Calculated properties

| Compound | Case | Method | Remark | CTL (+2/0) depth from the CBM, most stable site at each charge [eV] |
|---|---|---|---|---|
| oxygen vacancy, low-density amorphous InGaZnO$_4$, 5.24 g/cc | 168-atom sample no. 5 | hybrid DFT (HSE06) | a learned potential made the glass; not checked against measurements; the RPA puts such levels lower in energy; corrected for the glass's own relaxation | -0.21 |